First-principles data

## MgCrO4 [C2/m, No. 12]
r²SCAN results
root-mean-square displacement of oxygen atoms along a at 298 K: 0.125 Å
square root of the b-axis mean-square displacement of O at 298 K: 0.134 Å
√⟨u_c²⟩ of O at 298 K: 0.108 Å

## Cr3MoSe8 [Pm, No. 6]
r2SCAN+rVV10 results
root-mean-square displacement of chromium atoms along a at 298 K: 0.079 Å
square root of the b-axis mean-square displacement of Cr at 298 K: 0.081 Å
√⟨u_c²⟩ of Cr at 298 K: 0.087 Å
root-mean-square displacement of molybdenum atoms along a at 298 K: 0.072 Å
square root of the b-axis mean-square displacement of Mo at 298 K: 0.073 Å
√⟨u_c²⟩ of Mo at 298 K: 0.084 Å

## NbS2Br2 [C2/m, No. 12]
r2SCAN+rVV10 results
root-mean-square displacement of bromine atoms along a at 298 K: 0.107 Å
square root of the b-axis mean-square displacement of Br at 298 K: 0.111 Å
√⟨u_c²⟩ of Br at 298 K: 0.114 Å

## Ba4OBr6 [P63mc]
r2SCAN+rVV10 results
√⟨u_c²⟩ of Ba at 298 K: 0.130 Å
rms displacement of Ba perpendicular to c at 298 K: 0.121 Å
√⟨u_c²⟩ of O at 298 K: 0.124 Å
rms displacement of O perpendicular to c at 298 K: 0.114 Å
√⟨u_c²⟩ of Br at 298 K: 0.151 Å
rms displacement of Br perpendicular to c at 298 K: 0.140 Å

## Sr2Ti6O13 [C2/m, No. 12]
r2SCAN+U results
root-mean-square displacement of oxygen atoms along a at 298 K: 0.089 Å
square root of the b-axis mean-square displacement of O at 298 K: 0.090 Å
√⟨u_c²⟩ of O at 298 K: 0.086 Å

## 1T-ZrTe2 [P-3m1, No. 164]
r2SCAN+rVV10 results
√⟨u_c²⟩ of Zr at 298 K: 0.104 Å
rms displacement of Zr perpendicular to c at 298 K: 0.094 Å
√⟨u_c²⟩ of Te at 298 K: 0.092 Å
rms displacement of Te perpendicular to c at 298 K: 0.089 Å

## Ag2GaAlSe4 [I-4]
r2SCAN+rVV10 results
√⟨u_c²⟩ of Ag at 298 K: 0.192 Å
rms displacement of Ag perpendicular to c at 298 K: 0.186 Å
√⟨u_c²⟩ of Ga at 298 K: 0.119 Å
rms displacement of Ga perpendicular to c at 298 K: 0.117 Å
√⟨u_c²⟩ of Al at 298 K: 0.116 Å
rms displacement of Al perpendicular to c at 298 K: 0.115 Å

## ordered In0.75Ga0.25N [Cm, No. 8]
r²SCAN results
root-mean-square displacement of nitrogen atoms along a at 298 K: 0.074 Å
square root of the b-axis mean-square displacement of N at 298 K: 0.074 Å
√⟨u_c²⟩ of N at 298 K: 0.073 Å

## WSeS [P-6m2, No. 187]
r2SCAN+rVV10 results
√⟨u_c²⟩ of W at 298 K: 0.074 Å
rms displacement of W perpendicular to c at 298 K: 0.058 Å
√⟨u_c²⟩ of Se at 298 K: 0.078 Å
rms displacement of Se perpendicular to c at 298 K: 0.068 Å
√⟨u_c²⟩ of S at 298 K: 0.078 Å
rms displacement of S perpendicular to c at 298 K: 0.072 Å

## CsAuS [Cmcm, No. 63]
r2SCAN+rVV10 results
root-mean-square displacement of sulfur atoms along a at 298 K: 0.198 Å
square root of the b-axis mean-square displacement of S at 298 K: 0.159 Å
√⟨u_c²⟩ of S at 298 K: 0.171 Å

## PrPS4 [I41/acd, No. 142]
r²SCAN results
√⟨u_c²⟩ of Pr at 298 K: 0.093 Å
rms displacement of Pr perpendicular to c at 298 K: 0.105 Å
√⟨u_c²⟩ of P at 298 K: 0.091 Å
rms displacement of P perpendicular to c at 298 K: 0.102 Å
√⟨u_c²⟩ of S at 298 K: 0.112 Å
rms displacement of S perpendicular to c at 298 K: 0.117 Å

## Hf2ZrPd4Sb4 [I-42m, No. 121]
r²SCAN results
√⟨u_c²⟩ of Sb at 298 K: 0.075 Å
rms displacement of Sb perpendicular to c at 298 K: 0.076 Å

## beta-YAl3
r²SCAN results
√⟨u_c²⟩ of Y at 298 K: 0.073 Å
rms displacement of Y perpendicular to c at 298 K: 0.069 Å
√⟨u_c²⟩ of Al at 298 K: 0.080 Å
rms displacement of Al perpendicular to c at 298 K: 0.089 Å

## La2SiO5 [P21/c, No. 14]
r²SCAN results
root-mean-square displacement of oxygen atoms along a at 298 K: 0.092 Å
square root of the b-axis mean-square displacement of O at 298 K: 0.098 Å
√⟨u_c²⟩ of O at 298 K: 0.090 Å

## SrMn(SeO4)2 [R-3, No. 148]
r2SCAN+U results
√⟨u_c²⟩ of Sr at 298 K: 0.134 Å
rms displacement of Sr perpendicular to c at 298 K: 0.129 Å
√⟨u_c²⟩ of Mn at 298 K: 0.105 Å
rms displacement of Mn perpendicular to c at 298 K: 0.097 Å
√⟨u_c²⟩ of Se at 298 K: 0.094 Å
rms displacement of Se perpendicular to c at 298 K: 0.085 Å

## BaSr2As4 [Fdd2, No. 43]
r2SCAN+rVV10 results
root-mean-square displacement of barium atoms along a at 298 K: 0.109 Å
square root of the b-axis mean-square displacement of Ba at 298 K: 0.116 Å
√⟨u_c²⟩ of Ba at 298 K: 0.089 Å
root-mean-square displacement of strontium atoms along a at 298 K: 0.109 Å
square root of the b-axis mean-square displacement of Sr at 298 K: 0.099 Å
√⟨u_c²⟩ of Sr at 298 K: 0.120 Å